Simulation summary

At the optB88-vdW//rev-vdW-DF2 level, SiH3SiH2 adsorbed on Si-terminated CoSi2(111) precovered with 0.7 iPr-dad per nm² (1.49 nm² cell, iPr-dad: 1,4-diisopropyl-1,4-diazabutadiene) (remark: the same calculation in rev-vdW-DF2 missed its lab check on clean surfaces; a bond is so stretched that an adsorbate may be little more than its pieces; the clean surface was searched harder than the layer; the clean surface's cell may differ in width) shows a change in adsorption energy relative to the clean surface (positive = weaker binding) of 0.02 eV.
According to RPBE//rev-vdW-DF2, adsorbed H2O on Mo(321) (cyclopentadienyl precoverage 2.4 nm⁻²) (in-plane cell area 1.67 nm²) (remark: the same calculation in rev-vdW-DF2 missed its lab check on clean surfaces; the layer has a lower arrangement that the search missed; the clean surface's cell may differ in width) has a change in adsorption energy relative to the clean surface (positive = weaker binding) of 0.46 eV.
According to r2SCAN+rVV10//rev-vdW-DF2, atomic hydrogen on the (211) surface of iridium precovered with 1.6 ethylcyclopentadienyl groups per square nanometer (in-plane cell area 1.82 nm²) (remark: the same calculation in rev-vdW-DF2 missed its lab check on clean surfaces; the clean surface's cell may differ in width) has a change in adsorption energy relative to the clean surface (positive = weaker binding) of 0.00 eV.
According to r2SCAN+rVV10//rev-vdW-DF2, adsorbed SiH2Cl on iPr-dad-precovered (0.6 nm⁻²) Co/Si-terminated CoSi(100) (1.56 nm² cell, iPr-dad: 1,4-diisopropyl-1,4-diazabutadiene) (remark: the same calculation in rev-vdW-DF2 missed its lab check on clean surfaces; the slab's lower magnetic state isn't used; the clean surface's cell may differ in width) has a change in adsorption energy relative to the clean surface (positive = weaker binding) of -0.19 eV.
According to rev-vdW-DF2, AlH(CH3)2 on Al/Ir-terminated IrAl(110) with 2.9 preadsorbed PF3 per nm² (in-plane cell area 1.02 nm²) (remark: this method missed its lab check on clean surfaces; a bond is so stretched that an adsorbate may be little more than its pieces; it may split as it lands) has a change in adsorption energy relative to the clean surface (positive = weaker binding) of 0.20 eV.
At the optB88-vdW//rev-vdW-DF2 level, TiCl4/C54-TiSi2(111) (Si termination, CH3 precoverage 8.8 nm⁻²) (in-plane cell area 1.36 nm²) (remark: the same calculation in rev-vdW-DF2 missed its lab check on clean surfaces; the surface itself rearranges; an adsorbed state may be short-lived; may include a further rebuilding of the surface; it binds differently on the clean surface) shows a change in adsorption energy relative to the clean surface (positive = weaker binding) of 0.11 eV.
According to RPBE//rev-vdW-DF2, CH3CH2OH on the Ru(0001) surface at a p-cymene precoverage of 0.6 molecules nm⁻² (1.59 nm² cell, cymene: p-cymene) (remark: the same calculation in rev-vdW-DF2 missed its lab check on clean surfaces; the clean surface's cell may differ in width) has a change in adsorption energy relative to the clean surface (positive = weaker binding) of 0.11 eV.
According to rev-vdW-DF2, AlCl3 adsorbed on Al-terminated θ-CuAl2(001) precovered with 1.1 iPr-amd per nm² (1.83 nm² cell, iPr-amd: N,N'-diisopropylacetamidinate) (remark: this method missed its lab check on clean surfaces; the clean surface's cell may differ in width) has a change in adsorption energy relative to the clean surface (positive = weaker binding) of -0.19 eV.
According to r2SCAN+rVV10//rev-vdW-DF2, WO2Cl2 on Si-terminated tetragonal WSi2(112) with 4.8 CH3 nm⁻² preadsorbed (in-plane cell area 1.24 nm²) (remark: the same calculation in rev-vdW-DF2 missed its lab check on clean surfaces; the surface itself rearranges; the layer rearranges into a higher form than its reference, and a lower one may exist; it may split as it lands) has a change in adsorption energy relative to the clean surface (positive = weaker binding) of 1.88 eV.
At the r2SCAN+rVV10//rev-vdW-DF2 level, SiH3CH3 adsorbed on Ni-terminated δ-Ni2Si(100) (axes b < a < c) precovered with 5.7 CO per nm² (1.05 nm² cell) (remark: the same calculation in rev-vdW-DF2 missed its lab check on clean surfaces; the layer rearranges into a higher form than its reference, and a lower one may exist; it may split as it lands) shows a change in adsorption energy relative to the clean surface (positive = weaker binding) of 0.46 eV.
At the optB88-vdW//rev-vdW-DF2 level, MoCl5 adsorbed on Si-terminated Mo3Si(110) precovered with 14.8 H per nm² (in-plane cell area 1.35 nm²) (remark: the same calculation in rev-vdW-DF2 missed its lab check on clean surfaces; the layer rearranges into a higher form than its reference, and a lower one may exist; it may split as it lands) shows a change in adsorption energy relative to the clean surface (positive = weaker binding) of 0.61 eV.
According to rev-vdW-DF2, the O adatom on acetylacetonate-covered Rh(211) (1.7 ligands nm⁻²) (1.78 nm² cell, acac: acetylacetonate) (remark: this method missed its lab check on clean surfaces; the clean surface's cell may differ in width) has a change in adsorption energy relative to the clean surface (positive = weaker binding) of -0.02 eV.
According to optB88-vdW//rev-vdW-DF2, SiH3SiH2 adsorbed on Si-terminated IrSi(011) (b < a < c) precovered with 5.1 F nm⁻² (in-plane cell area 1.57 nm²) (remark: the same calculation in rev-vdW-DF2 missed its lab check on clean surfaces; a bond is so stretched that an adsorbate may be little more than its pieces; an adsorbate has partly split) has a change in adsorption energy relative to the clean surface (positive = weaker binding) of 0.19 eV.
According to rev-vdW-DF2, Si3H8 adsorbed on Ni/Si-terminated NiSi(111) precovered with 6.9 Cl per nm² (1.16 nm² cell) (remark: this method missed its lab check on clean surfaces; an adsorbed state may be short-lived; it binds differently on the clean surface) has a change in adsorption energy relative to the clean surface (positive = weaker binding) of 0.04 eV.
At the RPBE//rev-vdW-DF2 level, Al(CH3)3 adsorbed on Al-terminated Al3Ta(110) with 17.2 × 10¹⁴ atoms/cm² of predeposited Al (in-plane cell area 1.4 nm²) (remark: the same calculation in rev-vdW-DF2 missed its lab check on clean surfaces; an adsorbed state may be short-lived; it binds differently on the clean surface) shows a change in adsorption energy relative to the clean surface (positive = weaker binding) of 0.29 eV.
According to optB88-vdW//rev-vdW-DF2, Ru(acac)2(CO)2 adsorbed on Al-terminated RuAl(100) precovered with 14.9 Al per nm² (1.61 nm² cell, acac: acetylacetonate) (remark: the same calculation in rev-vdW-DF2 missed its lab check on clean surfaces; the program warned about an electronic state; an adsorbed state may be short-lived; the layer is metastable; the clean surface was searched harder than the layer; it binds differently on the clean surface) has a change in adsorption energy relative to the clean surface (positive = weaker binding) of 3.07 eV.
According to r2SCAN+rVV10//rev-vdW-DF2, TiBr4 adsorbed on Al-terminated γ-TiAl(110) precovered with 8.8 CH3 per nm² (in-plane cell area 1.37 nm²) (remark: the same calculation in rev-vdW-DF2 missed its lab check on clean surfaces; the surface itself rearranges; the energy of spin polarization is rev-vdW-DF2's; the layer rearranges into a lower form than its reference; the search may have missed a lower arrangement of the layer; may include a further rebuilding of the surface; the layer is metastable; the slab's lower magnetic state isn't used; it binds differently on the clean surface) has a change in adsorption energy relative to the clean surface (positive = weaker binding) of 1.89 eV.
At the r2SCAN+rVV10//rev-vdW-DF2 level, SiH3CH3 adsorbed on Si-terminated PtSi(011) (b < a < c) precovered with 7.6 F nm⁻² (in-plane cell area 1.58 nm²) (remark: the same calculation in rev-vdW-DF2 missed its lab check on clean surfaces; the surface itself rearranges; the layer rearranges into a lower form than its reference; it may split as it lands; the layer has a lower arrangement that the search missed; may include a further rebuilding of the surface; it binds differently on the clean surface) shows a change in adsorption energy relative to the clean surface (positive = weaker binding) of -0.25 eV.
At the r2SCAN+rVV10//rev-vdW-DF2 level, Si2H6 adsorbed on Si-terminated tetragonal MoSi2(112) precovered with 3.6 (Cp) per nm² (in-plane cell area 1.65 nm²) (remark: the same calculation in rev-vdW-DF2 missed its lab check on clean surfaces; the search may have missed a lower arrangement of the layer; the clean surface's cell may differ in width) shows a change in adsorption energy relative to the clean surface (positive = weaker binding) of 0.04 eV.